1. orthorhombic SrPd₂In (Pmma): DFT (r2SCAN) lightness (L*) 80, CIELAB a* 1, CIELAB b* (+ yellow, − blue) 4, CIELAB chroma C* 4
2. orthorhombic ScPTe (Pnma): DFT (r2SCAN) σ_abs/V for a small spherical nanoparticle in water at λ = 400–700 nm 8.0 μm²/μm³, σ_abs/V for a small spherical nanoparticle in water at λ = 700–1350 nm 2.1 μm²/μm³
3. orthorhombic HfO₂ (Pbcn): DFT (r2SCAN) principal component of the electric field gradient at the hafnium site 11.6 ×10²¹ V/m², ηQ(Hf) 0.90, magnitude of the Hf quadrupole coupling constant 947 MHz, highest NQR transition frequency for Hf 185 MHz, principal component of the electric field gradient at the oxygen site -1.83 ×10²¹ V/m², ηQ(O) 0.26
4. MgAu3Al (Pmmm): DFT (r2SCAN) average Bader volume of Mg 6.5 Å^3, average Bader volume of Au 26.1 Å^3, average Bader volume of Al 5.6 Å^3